Simulation summary

the rhenium aluminum silicide ReAlSi [No. 107] was studied in r2SCAN+rVV10, where its principal EFG component Vzz at Al equals -2.28 10²¹ V/m², its ηQ(Al) equals 0.00, its highest ²⁷Al NQR frequency equals 2.42 MHz and its ²⁷Al nuclear quadrupole coupling constant CQ equals 8.07 MHz.